First-principles data

HSE06 + spin-orbit coupling run on cesium hexafluoronickelate(IV) (#225), mobile holes (h⁺) (remark: The holes are so heavy that they may hop rather than move in bands, which the calculation assumes) finished: Seebeck coefficient at 600 K (doping 1e+18 per cm³) = 841 μV/K, Seebeck coefficient at 600 K (doping 1e+19 per cm³) = 643 μV/K, Seebeck coefficient at 600 K (doping 1e+20 per cm³) = 445 μV/K, Seebeck coefficient at 600 K (doping 1e+21 per cm³) = 251 μV/K